Calculated properties

Compound & Space group & Theory & Result \\
\hline
rhombohedral Au2PtNi & R3m & DFT-r2SCAN & mean Bader charge (Ni) 0.45 e; mean Bader charge (Pt) -0.25 e; mean Bader charge (Au) -0.10 e \\
orthorhombic PbP6N12H4 & Fmm2 & r2SCAN shifted to the HSE06 gap & onset of direct absorption at 1 per μm 5.11 eV; calculated onset above band gap 0.18 eV; onset of direct absorption at 10 per μm 5.80 eV; direct absorption at 589 nm 0.00 per μm; efficiency of an ideal solar cell 0.5 μm thick by direct absorption 0.0 % \\
Sc8CoZn3 & P63mc & DFT-r2SCAN & interband ε2 (0.5 eV) 37; interband ε2 (0.75 eV) 30; interband ε2 (1 eV) 32; interband ε2 (1.25 eV) 27; interband ε2 (1.5 eV) 28; interband ε2 (2 eV) 17 \\
trigonal PuTlRbCl6 & P-31c & r2SCAN+rVV10 shifted to the HSE06 gap & calculated onset above band gap 0.12 eV; onset of direct absorption at 10 per μm 4.21 eV; direct absorption at 589 nm 0.00 per μm; efficiency of an ideal solar cell 0.5 μm thick by direct absorption 14.3 % \\
RhBi4Te & C2/c & r2SCAN+rVV10 & electrons per atom (filled shells, Rh 4d) 8.4; band centre from the Fermi level (filled shells, Rh 4d) -2.89 eV; electrons per atom (filled shells, Bi 6s) 1.9; band centre from the Fermi level (filled shells, Bi 6s) -11.04 eV; electrons per atom (filled shells, Bi 6p) 2.9; band centre from the Fermi level (filled shells, Bi 6p) -3.25 eV \\
Sr2AgIn3 & Cm & DFT-r2SCAN & field gradient Vzz (Ag) 6.05 ×10²¹ V/m²; field gradient's asymmetry (Ag) 0.17 \\
Fe6RhIr & P4/mmm & DFT-r2SCAN & mean Bader charge (Fe) 0.33 e; mean Bader charge (Rh) -0.84 e; mean Bader charge (Ir) -1.13 e \\
orthorhombic TiCr2La2BaO9 & Cmmm & r2SCAN+U shifted to the HSE06 gap & refractive index at long wavelengths 2.26; electronic permittivity 5.09; refractive index at 589 nm 2.33; birefringence at long wavelengths 0.031; birefringence at 589 nm 0.043; Abbe number 22 \\
rhombohedral PuGaNa2Br6 & R3 & r2SCAN+U & net moment 0.50 μB/atom \\
cubic CoMnNbHf & F-43m & DFT-r2SCAN & permittivity at 633 nm (ε1) 8.0; permittivity at 633 nm (ε2) 27 \\
BaMgAgBi2 & I-4m2 & r2SCAN+rVV10 & permittivity at 633 nm (ε1) 7.3; permittivity at 633 nm (ε2) 9.8 \\
triclinic ReAcSr2O6 & P-1 & DFT-r2SCAN & sizes of spin moments (with spin-orbit coupling, Re) 0.86 μB \\
orthorhombic Pt6La5 & Cmmm & DFT-r2SCAN & density 11.4 g/cm³ \\
K2Mo3As4O20 & C2/c & DFT-r2SCAN & energy of formation -1.74 eV/atom \\
monoclinic Ga2Au3Pd2 & C2/m & DFT-r2SCAN & nearest neighbours (Pd–Ga) 2.57 Å; nearest neighbours (Au–Ga) 2.63 Å \\
orthorhombic In2Pd2Y3 & Cmmm & DFT-r2SCAN & states at the Fermi level 0.49 per eV per atom \\